DFT results

| Compound | Symmetry | System | Functional | Remark | Total spin moment per cell [μ_B] | Largest local magnetic moment (spin contribution) [μ_B] |
|---|---|---|---|---|---|---|
| monoclinic Cu2NiSnO4 | P2/m, no. 10 | Cd_Cu (site 1 of 2), substituted fraction x = 1/8 | DFT-LDA | doubtful: the moment doesn't fit the electron count, so bands are partly filled on this k-mesh | 7.713 | 1.436 |